Ag1 Mg3 Rh1 Y3 Zn1 (P-6); DFT-LDA (remark: doubtful); density of states N(E) averaged over approximately E<sub>F</sub> ± 0.2 eV 0.808 states/eV per atom
Ge2 Pd6 Sc1 (P-62m); r²SCAN; bulk modulus K 149 GPa